Simulation summary

crystal & space group & functional & remark & electron effective mass [m_e] \\
\hline
F$_{8}$InLi$_{5}$ & I-4m2 & HSE06 & - & 0.77 \\
BiLaNa$_{2}$S$_{3}$Se & Pm & r2SCAN & doubtful & 0.41 \\
AlBeInSe$_{2}$Te$_{2}$ & C2 & r2SCAN & - & 0.21 \\
Ag$_{3}$NbS$_{3}$Se & R3m & LDA & doubtful & 0.61 \\
ordered Cd$_{0.2}$Zn$_{0.8}$S & R3m & LDA & - & 0.15 \\
Cs4ZnAsP & R3m & PBEsol & - & 0.28 \\
calcium trisulfide & P-42$_{1}$m & r2SCAN+D3(BJ) & - & 0.59 \\
AgCdKS$_{2}$ & P2/c & r2SCAN+D4 & - & 0.47 \\
N$_{8}$Si$_{3}$Zr$_{3}$ & R-3m & PBEsol & - & 0.50 \\
AlCdCuS$_{3}$ & Cm & r2SCAN & - & 0.21 \\
Pb4SSe3 & Pmmm & r2SCAN & doubtful & 0.16 \\
MgSe$_{6}$Zn$_{5}$ & Cm & r2SCAN+D3(BJ) & - & 0.14 \\
Cl$_{6}$KLiPd & P312 & r2SCAN & doubtful & 5.87 \\
N$_{6}$Zn & C2 & r2SCAN & doubtful & 1.44 \\
Cs2CaI4 & I4/mmm & TASK & - & 0.69 \\
HIrS2 & R3m & r2SCAN & - & 0.49 \\
Al$_{5}$N$_{6}$Sc & P3m1 & TPSS & - & 1.02 \\
Cl$_{2}$Mg$_{2}$S & R-3m & rev-vdW-DF2 & - & 0.54 \\
Cl$_{4}$Cs$_{2}$O$_{2}$Os & C2/m & HSE06 & doubtful & 5.50 \\
Ge$_{2}$P$_{3}$SbZn$_{2}$ & C2 & r2SCAN+SOC & doubtful & 0.13 \\
MgZn2Cd4O7 & Imm2 & r2SCAN & - & 0.14 \\
O$_{6}$PtSr$_{2}$Te & C2/m & r2SCAN & - & 2.29 \\
ordered Cs$_{0.75}$Rb$_{1.25}$Se & Pm & LDA & - & 0.26 \\
AgBiCl$_{6}$Tl$_{2}$ & Fm-3m & mBJ & - & 0.48 \\
Cs3KAg2As2 & Pm & HLE16 & - & 0.40 \\
Mg2CdZnTe4 & Cm & r2SCAN & - & 0.17 \\
Sb4Se4BrCl3 & P3m1 & r2SCAN & - & 0.29 \\
Cl$_{4}$CuGa & I-4 & LMBJ & - & 0.94 \\
CsZn4P2As & P4/mmm & r2SCAN & - & 0.22 \\
Br$_{2}$CaClK & Cmcm & LDA & - & 0.75 \\
LiNa$_{2}$O$_{4}$Ta & Cm & PBEsol & doubtful & 1.04 \\
KAuH2 & R-3m & PBEsol & - & 0.53 \\